Compound & Symmetry & Functional & Result \\
\hline
BaPd$_{4}$In$_{2}$Sn & R-3m & r²SCAN & elastic constant (C11) 119 GPa; elastic constant (C12) 84.9 GPa; elastic constant (C13) 40.5 GPa; elastic constant (C33) 80.7 GPa; elastic constant (C44) 18.5 GPa; elastic constant (C14) -2.9 GPa \\
YMg$_{8}$Ni$_{4}$ & I4/mmm & r²SCAN & elastic constant (C11) 148 GPa; elastic constant (C12) 34.0 GPa; elastic constant (C13) 30.7 GPa; elastic constant (C33) 147 GPa; elastic constant (C44) 21.2 GPa; elastic constant (C66) 18.2 GPa \\
BaV(SO4)2 & R-3 & r2SCAN+U & elastic constant (C11) 120 GPa; elastic constant (C12) 34.5 GPa; elastic constant (C13) 42.8 GPa; elastic constant (C33) 69.0 GPa; elastic constant (C44) 47.7 GPa; elastic constant (C14) 18.0 GPa \\
Ca8As5Se & I-4 & r2SCAN+rVV10 & elastic constant (C11) 104 GPa; elastic constant (C12) 24.6 GPa; elastic constant (C13) 23.6 GPa; elastic constant (C33) 102 GPa; elastic constant (C44) 23.4 GPa; elastic constant (C66) 24.8 GPa \\
V$_{4}$Cr$_{3}$Ru & Pmmm & r²SCAN & elastic constant (C44) 133 GPa; elastic constant (C55) 78.9 GPa; elastic constant (C66) 58.4 GPa \\
Mg$_{4}$ZnTa$_{3}$N$_{8}$ & R-3m & r²SCAN & elastic constant (C11) 442 GPa; elastic constant (C12) 138 GPa; elastic constant (C13) 88.8 GPa; elastic constant (C33) 420 GPa; elastic constant (C44) 123 GPa; elastic constant (C14) 27.4 GPa \\
CaYb$_{2}$O$_{4}$ & Pnma & r²SCAN & elastic constant (C11) 169 GPa; elastic constant (C12) 77.0 GPa; elastic constant (C13) 46.7 GPa; elastic constant (C22) 304 GPa; elastic constant (C23) 83.6 GPa; elastic constant (C33) 237 GPa \\
LaMg$_{2}$Rh & Cmcm & r²SCAN & elastic constant (C11) 70.0 GPa; elastic constant (C12) 26.0 GPa; elastic constant (C13) 52.0 GPa; elastic constant (C22) 102 GPa; elastic constant (C23) 37.7 GPa; elastic constant (C33) 70.0 GPa \\